{"formula": "dissociation of adsorbed H2O into adsorbed OH and H on Rh(211) with 1.7 preadsorbed Cp ligands per nm²", "case": "surface cell area 1.78 nm²", "xc": "harmonic transition-state theory on optB88-vdW//rev-vdW-DF2", "remark": "the same calculation in rev-vdW-DF2 missed its lab check on clean surfaces' barriers; the search may have missed a lower arrangement of the layer", "log10 of the forward rate constant in s⁻¹ at 200 °C": 6.4, "log10 of the forward rate constant in s⁻¹ at 300 °C": 7.4, "log10 of the forward rate constant in s⁻¹ at 400 °C": 8.1, "log10 kb (s⁻¹ per site, unit coverages) at 300 °C": 2.9}
{"formula": "the reaction HCOOH* → CHOH* + O* on Mo(110) precovered with 1.8 CH2CHCHCH2 per nm²", "case": "1.12 nm² cell", "xc": "harmonic transition-state theory on rev-vdW-DF2", "remark": "this method missed its lab check on clean surfaces' barriers; the layer has a lower arrangement that the search missed; the barrier may be too high, as the path starts above the reactants' lowest state", "log10 of the forward rate constant in s⁻¹ at 200 °C": 9.0, "log10 of the forward rate constant in s⁻¹ at 300 °C": 9.8, "log10 of the forward rate constant in s⁻¹ at 400 °C": 10.3, "log10 kb (s⁻¹ per site, unit coverages) at 300 °C": -2.6}
{"formula": "dissociation of adsorbed CH3CH2OH into adsorbed CH3CHOH and H on Ru(0001) with 1.9 preadsorbed Cp ligands per nm²", "case": "surface cell area 1.59 nm²", "xc": "harmonic transition-state theory on rev-vdW-DF2", "remark": "this method missed its lab check on clean surfaces' barriers", "log10 of the forward rate constant in s⁻¹ at 200 °C": 6.5, "log10 of the forward rate constant in s⁻¹ at 300 °C": 7.5, "log10 of the forward rate constant in s⁻¹ at 400 °C": 8.3, "log10 kb (s⁻¹ per site, unit coverages) at 300 °C": 5.9}
{"formula": "surface reaction SiCl4(ads) → SiCl3(ads) + Cl(ads) on Ni/Si-terminated NiSi(111) initially covered with PF3 at 2.6 per nm²", "case": "surface cell area 1.16 nm²", "xc": "harmonic transition-state theory on rev-vdW-DF2", "remark": "this method missed its lab check on clean surfaces' barriers; may be too fast, as any rise to the separated fragments isn't counted", "log10 of the forward rate constant in s⁻¹ at 200 °C": 4.3, "log10 of the forward rate constant in s⁻¹ at 300 °C": 5.6, "log10 of the forward rate constant in s⁻¹ at 400 °C": 6.5, "log10 of the reactive uptake coefficient at 300 °C, excluding site blocking by the layer": -7.1}
{"formula": "the reaction Al(N(CH3)2)(iPr-amd)* → Al(iPr-amd)* + N(CH3)2* on Al/Cu-terminated θ-CuAl2(101)", "case": "iPr-amd: N,N'-diisopropylacetamidinate", "xc": "harmonic transition-state theory on RPBE//rev-vdW-DF2", "log10 of the forward rate constant in s⁻¹ at 200 °C": 7.8, "log10 of the forward rate constant in s⁻¹ at 300 °C": 8.9, "log10 of the forward rate constant in s⁻¹ at 400 °C": 9.6, "log10 kb (s⁻¹ per site, unit coverages) at 300 °C": 9.8}
{"formula": "the reaction MoOCl4* → MoCl4* + O* on Si-terminated tetragonal MoSi2(112) precovered with 16.9 Si per nm²", "case": "1.24 nm² cell", "xc": "harmonic transition-state theory on RPBE//rev-vdW-DF2", "remark": "the surface itself rearranges; the layer rearranges into a lower form than its reference; the layer has a lower arrangement that the search missed; counts from the reactant's rearranged layer; only an estimate, as no saddle converged", "log10 of the forward rate constant in s⁻¹ at 200 °C": 11.9, "log10 of the forward rate constant in s⁻¹ at 300 °C": 12.0, "log10 of the forward rate constant in s⁻¹ at 400 °C": 12.1, "log10 kb (s⁻¹ per site, unit coverages) at 300 °C": -0.1}
{"formula": "reaction Ta((CH3)3CN)(N(CH3)2)3(NH2)* + H* → Ta((CH3)3CN)(N(CH3)2)2(NH2)* + HN(CH3)2* on N-terminated ε-TaN(10-11)", "xc": "harmonic transition-state theory on RPBE//rev-vdW-DF2", "remark": "only an estimate, as no saddle converged; further bonds break past the saddle", "log10 of the forward rate constant in site⁻¹ s⁻¹ at 200 °C and unit coverages": -7.2, "log10 of the forward rate constant in site⁻¹ s⁻¹ at 300 °C and unit coverages": -3.6, "log10 of the forward rate constant in site⁻¹ s⁻¹ at 400 °C and unit coverages": -1.1, "log10 kb (s⁻¹ per site, unit coverages) at 300 °C": -14.2}
{"formula": "HCOO* dissociation to CO2* + H* at the (100) surface of iridium", "xc": "harmonic transition-state theory on rev-vdW-DF2", "remark": "this method missed its lab check on barriers", "log10 of the forward rate constant in s⁻¹ at 200 °C": 4.8, "log10 of the forward rate constant in s⁻¹ at 300 °C": 6.1, "log10 of the forward rate constant in s⁻¹ at 400 °C": 7.1, "log10 kb (s⁻¹ per site, unit coverages) at 300 °C": 5.9}
{"formula": "Si2Cl6* dissociation into SiCl2SiCl3* and Cl* on Si-terminated CoSi2(111) with 5.4 preadsorbed Co atoms per nm²", "case": "surface cell area 1.12 nm²", "xc": "harmonic transition-state theory on r²SCAN+rVV10//rev-vdW-DF2", "remark": "the same calculation in rev-vdW-DF2 missed its lab check on clean surfaces' barriers; may include the slab's own magnetism; the saddle is mainly another motion than the bond's breaking; may be too fast, as any rise to the separated fragments isn't counted", "log10 of the forward rate constant in s⁻¹ at 200 °C": 11.5, "log10 of the forward rate constant in s⁻¹ at 300 °C": 11.6, "log10 of the forward rate constant in s⁻¹ at 400 °C": 11.7, "log10 of the reaction probability per incident gas molecule at 300 °C": 0.0}
{"formula": "reaction AlH(N(CH3)2)2* → AlH(N(CH3)2)* + N(CH3)2* on Al-terminated NiAl(100)", "xc": "harmonic transition-state theory on r²SCAN+rVV10//rev-vdW-DF2", "remark": "the same calculation in rev-vdW-DF2 missed its lab check on barriers", "log10 of the forward rate constant in s⁻¹ at 200 °C": 3.7, "log10 of the forward rate constant in s⁻¹ at 300 °C": 5.4, "log10 of the forward rate constant in s⁻¹ at 400 °C": 6.7, "log10 kb (s⁻¹ per site, unit coverages) at 300 °C": 5.2, "log10 of the reaction probability per incident gas molecule at 300 °C": 0.0}
{"formula": "dissociation of adsorbed Hf(NH2)Br4 into adsorbed Hf(NH2)Br3 and Br on the Hf/N-terminated HfN(100) surface", "xc": "harmonic transition-state theory on RPBE//rev-vdW-DF2", "log10 of the forward rate constant in s⁻¹ at 200 °C": 7.1, "log10 of the forward rate constant in s⁻¹ at 300 °C": 8.1, "log10 of the forward rate constant in s⁻¹ at 400 °C": 8.7, "log10 kb (s⁻¹ per site, unit coverages) at 300 °C": 2.8}
{"formula": "surface reaction SiHN(CH2CH(CH3)(O))(CH3)2(ads) → dmap(ads) + SiH(ads) on Ni(111)", "case": "dmap: 1-dimethylamino-2-propoxide", "xc": "harmonic transition-state theory on r²SCAN+rVV10//rev-vdW-DF2", "remark": "the same calculation in rev-vdW-DF2 missed its lab check on barriers", "log10 of the forward rate constant in s⁻¹ at 200 °C": 10.6, "log10 of the forward rate constant in s⁻¹ at 300 °C": 11.1, "log10 of the forward rate constant in s⁻¹ at 400 °C": 11.4, "log10 kb (s⁻¹ per site, unit coverages) at 300 °C": 6.5}